DFT results

amorphous In-Ga oxide (In:Ga = 1:2), O atom (bonded to 4 Ga; 3.54 Å from the defect) at interstitial H (charge -1; as a hydroxyl; nearest metals Ga at 2.4 Å, In at 2.5 Å, In at 2.8 Å, Ga at 2.9 Å and Ga at 3.0 Å) by r²SCAN (remark: not checked against measurements; a learned potential made the glass; it may ionize in a larger cell; metals trap two of the electrons, and in HSE06 such forms are almost never as stable as charge +1; without the cell's charged background, about 0.2 eV higher per unit of positive charge; with the core hole its sign may differ) => initial-state O 1s binding-energy shift (relative to its element's mean in the defect-free film) 0.02 eV, initial-state O 1s binding-energy shift (relative to the same atom without the defect) 0.07 eV
RuAl (CsCl structure) Σ3 (112)[1-10] STGB containing interstitial F, areal solute density 4.59 atoms/nm² by r²SCAN => shortest F-Al distance 1.78 Å, shortest F-Ru distance 2.22 Å, Bader charge of the F solute -1.01 e, expansion normal to the boundary, relative to the clean one 0.34 Å